{"formula": "Al₂SbAs", "sg": "P3m1", "xc": "r2SCAN+rVV10", "calculated band gap [eV]": 0.79}